Computed values

HSE06 on r2SCAN geometries gives the full screw dislocation in AlAs in #216 (Burgers vector 1/2⟨110⟩, line along ⟨110⟩, core structure: shuffle set, in the middle of a six-membered ring, dipole array with cores 20 Å apart) (remark: the same calculation in r2SCAN missed its lab check; the lowest core is split in two, so its energy depends on the cell; the structures' cores lie at unlike spacings) an E_core − E_core(lowest structure in r2SCAN) of 0.032 eV/Å.